DFT results

GaAl$_{3}$P$_{4}$ (gallium aluminum phosphide) in P-43m, Cu at the Ga position, an ordered alloy
functional: DD-RSH-CAM
remark: this method missed its lab check on levels
zero-phonon line (ZPL) for hole capture at q = -2: 1.84 eV
Franck–Condon shift for hole capture at charge -2: 0.19 eV
mean phonon energy ħω for hole capture at q = -2: 38 meV
lower bound on the Huang–Rhys factor S for hole capture in charge state -2: 5.0
classical hole capture barrier (q = -2): 3.59 eV
peak photon energy emitted if hole capture by the -2 charge state is radiative: 1.65 eV

splitting of OC(O)CC(O)O* into co-products CC(O)O* and CO$_{2}$* on the (100) face of iridium
functional: optB88-vdW//rev-vdW-DF2
remark: not checked against measurements
ΔE of reaction with adsorbates at infinite separation: 0.40 eV

amorphous InGaZnO4 (cooled at 270 K/ps), O atom (neighbours Ga at 1.87 Å (which has 5 O), Zn at 1.90 Å (4 O), In at 2.05 Å (6 O)), defect-free, quenched sample 5, rearranged to a lower form, 1 eV broadening, energy scale calibrated to ZnO's measured peak
functional: LAK with a full core hole on r2SCAN geometries
remark: not checked against measurements; a learned potential made the glass
O K-edge XAS peak cross-section (1st of 3 peaks): 1.17 Mb
maximum cross-section σ$_{max}$ of O K-edge absorption peak 2 of 3: 0.72 Mb
σ$_{abs}$ at the 3rd of 3 O K-edge peaks: 0.63 Mb

a Si vacancy near the interface of SiO2 on Si(111), 4.9 Å into the Si from interface 1, at a site bonded to 4 Si
functional: TASK
remark: one site in one model; a nearby site is lower; a lower state of another sort isn't counted; the same calculation in HSE06 missed its lab check
(0/-1) charge transition level above the Si VBM: 0.70 eV

reaction SiH$_{2}$I$_{2}$* → SiH$_{2}$I* + I* on Si-terminated NiSi$_{2}$(111) precovered with 1.7 PF$_{3}$ per nm², 1.15 nm² cell
functional: rev-vdW-DF2
remark: this method missed its lab check on clean surfaces' barriers; any barrier to entering the layer is left out; only an estimate, as no saddle converged
transition-state energy referenced to the vapor-phase reactant: -0.47 eV

AlN (aluminum nitride), complex formed by Zr at the Al position and an Al vacancy, charge -1, spin 1/2, about C1 symmetry, nucleus: N with 3 Al at 1.87 to 1.89 Å, with the most spin
functional: HSE06 hybrid DFT
principal component of A(¹⁴N) with the smallest absolute value: -8.73 MHz
¹⁴N HFC principal value A$_{ii}$ (second largest in magnitude): -8.85 MHz
A(¹⁴N) principal value (largest in magnitude): 105 MHz
core-polarization contribution to the ¹⁴N isotropic hyperfine coupling constant: -37.4 MHz

bare Cu(100), ordered monolayer of the alkyne C12H5F17 (R-C≡CH → RCC* + ½ H2, R = 1H,1H,2H,2H-perfluorodecyl), 3.16 molecules per nm², 1 per cell
functional: rev-vdW-DF2
remark: not checked against measurements
reaction energy per molecule relative to the uncoated surface and gas-phase molecules (negative = favorable): -1.73 eV
reaction energy per unit area relative to the uncoated surface and gas-phase molecules (negative = favorable): -5.5 eV/nm²
Φ$_{bare}$: 4.81 eV

hydroxylated rutile-phase SnO$_{2}$(110) bearing 4.7 terminal and 4.7 bridging OH groups per nm², reaction O-Sn(NMe2)3* + O3 → O-Sn(NMe2)2(NMeCH2-OOOH)* (oxidant's insertion; following O-H* + Sn(NMe2)4 → O-Sn(NMe2)3* + HNMe2; the grafted Sn is bonded to one O and one OH of the surface), 1.29 nm² cell
functional: RPBE//r2SCAN+rVV10
remark: not checked against measurements; one determinant describes ozone poorly; sensitive to the slab's thickness; the starting surface has a lower form
reaction barrier starting from an intermediate, E$_{act}$: 0.52 eV
E$_{TS}$ − E(separated reactants): -0.09 eV
reverse activation barrier, largest minimum-to-saddle rise: 1.88 eV

tetragonal SrTiO$_{3}$, Os at the Ti position, charge 0, spin 1, about C1 symmetry, nucleus: O with 1 Os at 1.93 Å, 1 Ti at 2.04 Å and 2 Sr at 2.68 Å, 1.93 Å from the atom with the most spin
functional: HSE06 hybrid DFT
remark: some of the distortion may be the host's own
oxygen-17 hyperfine interaction tensor eigenvalue closest to zero: 9.04 MHz
¹⁷O A-tensor eigenvalue of intermediate magnitude: -11.1 MHz
largest-magnitude principal value of the ¹⁷O hyperfine tensor: -12.1 MHz
core contribution to the ¹⁷O Fermi contact term: 10.3 MHz

one Zr adatom on free-standing monolayer h-BN with a tetravacancy (one N and its three neighbours removed) whose 6 rim atoms each hold one H
functional: HSE06+rVV10 on r2SCAN+rVV10 geometries
remark: not checked against measurements; assumes that the spin changes freely
through-sheet diffusion barrier from where the atom lands: 1.12 eV

amorphous SiO$_{2}$ bearing 4.1 OH groups per square nanometer, C atom (bonded to 3 H and N; one of 8 alike) of intact adsorbed Zr(NMe2)4, coverage 0.69 per nm²
functional: HSE06 ΔSCF on r2SCAN+rVV10 geometries
remark: not checked against measurements; one small patch, and a learned potential made the glass; the surface is metastable, as it has a lower form; at best metastable, as a reacted form is lower
ΔE$_{B}$(C 1s) referenced to the mean of 8 C atoms bonded to 3 H and N in gas-phase TDMAZ: -0.15 eV

a-InZnO (In:Zn = 1:3), O atom (bonded to 2 In and 2 Zn; 3.16 Å from the defect) at an O vacancy (charge +2; the missing O was bonded to 3 In and 1 Zn; nearest metals In at 2.0 Å, Zn at 2.3 Å, In at 2.4 Å, In at 2.7 Å and In at 3.5 Å)
functional: HSE06 on r2SCAN geometries
remark: such values missed their lab check; a learned potential made the glass; includes a lasting rearrangement of the glass
electric quadrupole coupling constant C_Q of the O-17 nucleus: 2.64 MHz

a-InGaO (In:Ga = 1:1), O atom (bonded to 3 Ga at 1.84 to 1.98 Å), defect-free, quenched sample 7
functional: r2SCAN with semicore states
remark: such values missed their lab check; a learned potential made the glass
electric quadrupole coupling constant C_Q of the O-17 nucleus: 4.49 MHz

dissociation of adsorbed Cu(hfac)(cod) into adsorbed Cu(cyclo[CCH$_{2}$CH$_{2}$CHCHCH$_{2}$CH$_{2}$CH])(hfac) and adsorbed H on Al-terminated θ-CuAl$_{2}$(001) carrying 3.8 preadsorbed CH$_{3}$ per nm², 1.83 nm² cell, cod: 1,5-cyclooctadiene, hfac: hexafluoroacetylacetonate
functional: r2SCAN+rVV10//rev-vdW-DF2
remark: the same calculation in rev-vdW-DF2 missed its lab check on clean surfaces' barriers; the surface itself rearranges; the search may have missed a lower arrangement of the layer; the barrier may be too low, as DFT didn't follow the whole path
transition-state energy referenced to the vapor-phase reactant: -2.39 eV

fluorinated wurtzite ZnO(10-10) (F coverage 11.9 nm⁻²), surface Zn atom (bonded to O and 2 F, and to Cl of the adsorbate; 1.3 Å below the adsorbate-free surface's top heavy atom) beside reacted SiCl4 (split into Cl3Si (on O) and Cl (on Zn)), coverage 0.75 per nm²
functional: HSE06 ΔSCF on r2SCAN+rVV10 geometries
remark: its lab check passed, but had no case like this; the surface is metastable, as it has a lower form; other products may be lower
zinc 2p3/2 core-electron binding energy shift (ΔCEBE) from the same level in the substrate: 0.78 eV

hexagonal La$_{2}$O$_{3}$ in P-3m1, complex formed by an interstitial H atom and an O interstitial, charge +1, at a 6-fold site of O, C1 symmetry, local vibrational mode: the 2nd highest of 4, a bend or wag of H across its bond to O
functional: HSE06 at r2SCAN's lattice
harmonic frequency: 1109 cm⁻¹